Compound	System	Theory	Remark	d<sub>min</sub>(Al–O) [angstrom]	Length of the longest aluminum–oxygen bond [angstrom]	Al–C(ads) bond length [angstrom]
bare α-Al2O3(0001)	surface Al atom (bonded to 3 O, and to C of the adsorbate; 0.6 Å above the adsorbate-free surface's top heavy atom; one of 2 alike) beside reacted AlMe3 (split into CH3Al (on O) and 2 × CH3 (on Al)), coverage 0.73 per nm²	r2SCAN+rVV10	other products may be lower	1.73	1.88	1.95